{"compound": "SnC", "space_group": "R3m, No. 160", "system": "biaxially strained by +1.5% in the (0001) plane, cell otherwise fixed", "method": "r²SCAN", "average electron effective mass [m0]": 0.06}
{"compound": "Ga5AlN6", "space_group": "R3", "system": "+1% uniaxial strain along [0001]", "method": "r2SCAN+D3(BJ)", "average electron effective mass [m0]": 0.21}
{"compound": "ScB7N8", "space_group": "Cmm2", "method": "PBE+D3(BJ)", "average electron effective mass [m0]": 0.62}
{"compound": "Sn4Se5S3", "space_group": "P3m1, No. 156", "method": "vdW-DF-C09", "average electron effective mass [m0]": 0.30}